| formula | symmetry | system | functional | hole effective mass (harmonic mean over directions) [m₀] |
|---|---|---|---|---|
| Nb2O5 | P-1 | at 8 GPa | DFT-LDA | 1.024 |